(110)-oriented Hf2RuRh surface in Fm-3m, no. 225, 9.1-Å-thick slab by HSE06 (remark: doubtful: it includes the strain energy of another functional's geometry) => surface energy 1.79 J/m2
Ti2WCo in P4/mmm, no. 123, neutral Co monovacancy, 32-atom simulation cell by r2SCAN (remark: doubtful) => net spin moment of the cell 1.367 μB
ordered PtGe0.5Si0.5 in Pmc2_1, no. 26, neutral Pt monovacancy (site 1 of 4), 32-atom simulation cell by r2SCAN => density of states within about 0.4 eV of the Fermi level 0.252 states/eV per atom
Ti2Pd2Ag in P4/mbm by MACE-MPA-0 (machine-learned potential) => elastic constant C44 45.70 GPa, Poisson's ratio (Hill average) 0.367, longitudinal speed of sound in a polycrystal 4.539 km/s, transverse speed of sound in a polycrystal 2.082 km/s, elastic Debye temperature 273.9 K
(100)-oriented TaTi2Si3 surface in P2/m, no. 10, 5.6-Å-thick slab by PBEsol => surface energy 1.94 J/m2
LaNi2O4 in C2/c, no. 15, Sr replacing La, site fraction 1/4 by HSE06 => calculated widest gap near the Fermi level 0.548 eV, calculated gap between filled and empty levels 0.548 eV, net spin moment of the cell 5 μB, largest spin moment on one atom 0.872 μB
RhAl5 in I4/mcm, no. 140, neutral Al monovacancy (2-fold site), 48-atom simulation cell by optB88-vdW => density of states within about 0.4 eV of the Fermi level 0.367 states/eV per atom
alpha-Ga4GeO8 in C2/m, P substituting for O (next to 1 Ga and 2 Ge), 1 in 24 by HSE06 => calculated widest gap near the Fermi level 2.020 eV, calculated gap between filled and empty levels 2.020 eV, net spin moment of the cell 1 μB, largest spin moment on one atom 0.450 μB
cassiterite (tin dioxide), (101) surface, 8.0-Å-thick slab by PBEsol => surface energy 1.58 J/m2
Sr2Cu3S4O in Imm2, no. 44 by MACE-MPA-0 (machine-learned potential) (remark: doubtful: the cell and its end members may not have kept one structure) => energy of mixing from Sr2Cu3O5 and Sr2Cu3S5 in the Immm structure 72.59 meV/atom
(101)-oriented W2Co surface in I4/mcm, no. 140, 3.7-Å-thick slab by PBEsol => work function 4.73 eV
CaZr3N4 in P6_3/mmc, no. 194, Hf replacing Zr (site 2 of 2), site fraction 1/18 by LDA (remark: doubtful: it includes the strain energy of another functional's geometry) => substitution energy -0.15 eV
Rb2MgZn2Se4 in C2/m, no. 12 by OFR2 (remark: doubtful: it includes the strain energy of another functional's geometry) => formation energy -1.08 eV/atom
NiAu2Sb6 in P-31m, no. 162, neutral Xe interstitial, 27-atom supercell, referenced to the pure elements by r2SCAN+SOC (remark: doubtful: it includes the strain energy of another functional's geometry) => formation energy 3.72 eV
InAl8 in I4/mmm, no. 139, neutral In-on-Al antisite defect (next to 10 Al and 2 In), 27-atom simulation cell by PBEsol (remark: doubtful) => density of states within about 0.4 eV of the Fermi level 0.440 states/eV per atom
LiCuIn4P2S4 in Pmn2_1, no. 31 by r2SCAN => volume 23.1 Å³/atom
(10-10)-oriented La2CrAl3 surface in P6_3/mmc, no. 194, 14.8-Å-thick slab by PBEsol => surface energy 1.14 J/m2
Cs2TaBr6 in Fm-3m, no. 225 by rMS-RPBEl => density of states within about 0.4 eV of the Fermi level 0.815 states/eV per atom
CrCo3 in Pm-3m by PBEsol => spin polarisation near the Fermi level -29.70 %, shear modulus (Hill average) 166.3 GPa, Young's modulus (Hill average) 390.0 GPa, elastic constant C11 343.3 GPa, elastic constant C12 125.7 GPa, elastic constant C44 221.1 GPa
MnCo3Al2 in P4/mmm, no. 123 by r2SCAN => elastic constant C13 119.4 GPa, elastic constant C33 307.7 GPa, elastic constant C44 153.9 GPa, largest spin moment on one atom 3.174 μB, Poisson's ratio (Hill average) 0.217, longitudinal speed of sound in a polycrystal 7.041 km/s
IrCo2Ni2Al5 in P4mm by PBEsol => density of states within about 0.4 eV of the Fermi level 0.435 states/eV per atom, spin polarisation near the Fermi level 8.49 %, largest spin moment on one atom 0.539 μB
LaIr2Al3 in P6/mmm, no. 191, Sr replacing La, site fraction 1/6 by r2SCAN => substitution energy 1.11 eV
(010)-oriented Mg2Pb2Se3Te surface in P1, no. 1, 10.4-Å-thick slab by PBEsol (remark: doubtful: the cell's symmetry or starting geometry may have kept it from a lower structure) => calculated band gap 0.82 eV
(001)-oriented Rh5Pt4 surface in I4/mmm, no. 139, 7.7-Å-thick slab by HSE06 => calculated band gap 0.00 eV
(110)-oriented RbKMnF6 surface in F-43m, no. 216, 8.8-Å-thick slab by HSE06 => calculated band gap 5.58 eV
CoAl2 in P4/mmm, no. 123, neutral Al monovacancy, 24-atom supercell, Al-rich conditions by MACE-MPA-0 (machine-learned potential) => formation energy 2.20 eV
MgCu2P2O8 in P1, no. 1, neutral P-on-Cu antisite defect (site 2 of 2), 26-atom supercell, referenced to the pure elements by r2SCAN => formation energy 1.06 eV
Sr2Al3Sn in R-3m, no. 166, Na replacing Sr, site fraction 1/8 by SG4 => density of states within about 0.4 eV of the Fermi level 0.428 states/eV per atom
Ir3NiB3 in R-3, no. 148, neutral Ni-on-Ir antisite defect, 28-atom simulation cell by r2SCAN => density of states within about 0.4 eV of the Fermi level 0.355 states/eV per atom
Mo9NiSi6 in C2, no. 5 by HSE06 => density of states within about 0.4 eV of the Fermi level 0.417 states/eV per atom
BaMg2FeH8 in P-3m1, neutral H vacancy (1-fold site), 36-atom cell by r2SCAN => calculated widest gap near the Fermi level 1.367 eV, calculated gap between filled and empty levels 1.367 eV
(100)-oriented CaLa2O2 surface in I4/mmm, no. 139, 8.2-Å-thick slab by r2SCAN => calculated band gap 0.00 eV